Simulation summary

| crystal | case | method | remark | partial charge of the attacked indium from Bader analysis [e] | AIM charge on the departing oxygen atom [e] |
|---|---|---|---|---|---|
| non-crystalline InGaZnO4 | reaction In-O + NH3 → In-NH2 + H-O of one molecule with one In-O bond, at one 2.12 Å bond picked for a low transition state, with the attacked In bonded to 6 O, and the leaving O to 1 Zn and 2 In at angles of 116° and 138° to the bond, before the molecule comes | r²SCAN+rVV10 | a learned potential made the glass | 1.94 | -1.27 |